Computed values

Calculations on Ba2Pt4ZnSn3 (P-4m2) with DFT (r2SCAN) yield a Bader volume averaged over Ba sites of 25.2 Å^3, a Bader volume averaged over Pt sites of 26.8 Å^3, a Bader volume averaged over Zn sites of 15.8 Å^3 and a Bader volume averaged over Sn sites of 20.8 Å^3. With r2SCAN+rVV10, we obtain for SiAsS (P-1) a Bader volume averaged over Si sites of 10.3 Å^3, a Bader volume averaged over As sites of 28.4 Å^3 and a Bader volume averaged over S sites of 31.0 Å^3. Calculations on YPtP (P-6m2) with DFT (r2SCAN) yield a Bader volume averaged over Y sites of 14.4 Å^3, a Bader volume averaged over Pt sites of 23.5 Å^3 and a Bader volume averaged over P sites of 19.2 Å^3. With DFT (r2SCAN), we obtain for Fe₂NiIr (Pmmm) a Bader volume averaged over Fe sites of 10.2 Å^3, a Bader volume averaged over Ni sites of 12.2 Å^3 and a Bader volume averaged over Ir sites of 17.5 Å^3. With DFT (r2SCAN), we obtain for SrZrN₂ (I4₁/amd) a Bader volume averaged over Sr sites of 15.2 Å^3, a Bader volume averaged over Zr sites of 12.3 Å^3 and a Bader volume averaged over N sites of 15.8 Å^3. Calculations on C₁₂H₃₆AlCl₃O₆S₆ (R-3) with r2SCAN+rVV10 yield a Bader volume averaged over Al sites of 3.2 Å^3, a Bader volume averaged over H sites of 6.1 Å^3, a Bader volume averaged over C sites of 11.0 Å^3, a Bader volume averaged over O sites of 15.3 Å^3, a Bader volume averaged over S sites of 16.6 Å^3 and a Bader volume averaged over Cl sites of 36.4 Å^3. Calculations on CuFe₂I₆Br₂ (P-1) with r2SCAN+U+rVV10 yield a Bader volume averaged over Cu sites of 13.9 Å^3, a Bader volume averaged over Fe sites of 13.9 Å^3, a Bader volume averaged over I sites of 44.0 Å^3 and a Bader volume averaged over Br sites of 41.1 Å^3. Calculations on Ra2Eu(BO3)2 (C2/m) with DFT (r2SCAN) yield a Bader volume averaged over Ra sites of 27.0 Å^3, a Bader volume averaged over Eu sites of 17.7 Å^3, a Bader volume averaged over B sites of 1.7 Å^3 and a Bader volume averaged over O sites of 15.7 Å^3. With DFT (r2SCAN), we obtain for MgPd₆Sb₂ (C2/m) a Bader volume averaged over Mg sites of 5.4 Å^3, a Bader volume averaged over Pd sites of 17.6 Å^3 and a Bader volume averaged over Sb sites of 18.7 Å^3. With DFT (r2SCAN), we obtain for La5Co2Ag2 (Cmce) a Bader volume averaged over La sites of 25.2 Å^3, a Bader volume averaged over Co sites of 22.8 Å^3 and a Bader volume averaged over Ag sites of 33.7 Å^3. With DFT (r2SCAN), we obtain for Sr₂Zn₄In₃Sn (P-4m2) a Bader volume averaged over Sr sites of 20.7 Å^3, a Bader volume averaged over Zn sites of 21.2 Å^3, a Bader volume averaged over In sites of 28.1 Å^3 and a Bader volume averaged over Sn sites of 29.8 Å^3. Calculations on La₂AsSe (R-3m) with r2SCAN+rVV10 yield a Bader volume averaged over La sites of 23.2 Å^3, a Bader volume averaged over As sites of 34.7 Å^3 and a Bader volume averaged over Se sites of 34.0 Å^3. With DFT (r2SCAN), we obtain for Sr2CaMoN4 (Pmn21) a Bader volume averaged over Sr sites of 19.3 Å^3, a Bader volume averaged over Ca sites of 14.3 Å^3, a Bader volume averaged over Mo sites of 12.6 Å^3 and a Bader volume averaged over N sites of 20.5 Å^3. With DFT (r2SCAN), we obtain for silver tellurate (C2/c) a Bader volume averaged over Ag sites of 18.6 Å^3, a Bader volume averaged over Te sites of 8.7 Å^3 and a Bader volume averaged over O sites of 12.4 Å^3. With DFT (r2SCAN), we obtain for Zn₃Mo₂O₉ (P2₁/m) a Bader volume averaged over Zn sites of 9.7 Å^3, a Bader volume averaged over Mo sites of 11.4 Å^3 and a Bader volume averaged over O sites of 16.7 Å^3. With DFT (r2SCAN), we obtain for Au₃Sn₄As (Cmmm) a Bader volume averaged over Au sites of 25.8 Å^3, a Bader volume averaged over Sn sites of 20.8 Å^3 and a Bader volume averaged over As sites of 24.6 Å^3. Calculations on Mn₂ZrSnO₆ (R3) with r2SCAN+U yield a Bader volume averaged over Mn sites of 10.5 Å^3, a Bader volume averaged over Zr sites of 10.1 Å^3, a Bader volume averaged over Sn sites of 9.9 Å^3 and a Bader volume averaged over O sites of 13.2 Å^3. Calculations on SrTmAgSe₃ (P2₁/m) with r2SCAN+rVV10 yield a Bader volume averaged over Ag sites of 19.2 Å^3, a Bader volume averaged over Sr sites of 19.4 Å^3, a Bader volume averaged over Tm sites of 14.9 Å^3 and a Bader volume averaged over Se sites of 32.8 Å^3. Calculations on Sr6MgIn5 (Immm) with DFT (r2SCAN) yield a Bader volume averaged over Sr sites of 22.4 Å^3, a Bader volume averaged over Mg sites of 35.3 Å^3 and a Bader volume averaged over In sites of 47.1 Å^3. Calculations on HfPt₂Ag (I4/mmm) with DFT (r2SCAN) yield a Bader volume averaged over Hf sites of 12.1 Å^3, a Bader volume averaged over Pt sites of 19.4 Å^3 and a Bader volume averaged over Ag sites of 15.3 Å^3. With DFT (r2SCAN), we obtain for LaRhSb (Pnma) a Bader volume averaged over La sites of 22.0 Å^3, a Bader volume averaged over Rh sites of 22.8 Å^3 and a Bader volume averaged over Sb sites of 25.7 Å^3. With DFT (r2SCAN), we obtain for SrBi2O6 (P-31m) a Bader volume averaged over Sr sites of 18.2 Å^3, a Bader volume averaged over Bi sites of 12.8 Å^3 and a Bader volume averaged over O sites of 16.7 Å^3. Calculations on Ca₃La₂Au₂ (C2/m) with DFT (r2SCAN) yield a Bader volume averaged over Ca sites of 18.3 Å^3, a Bader volume averaged over La sites of 40.6 Å^3 and a Bader volume averaged over Au sites of 44.9 Å^3. With DFT (r2SCAN), we obtain for antiperovskite Nd₃InC a Bader volume averaged over Nd sites of 23.3 Å^3, a Bader volume averaged over In sites of 46.9 Å^3 and a Bader volume averaged over C sites of 18.3 Å^3.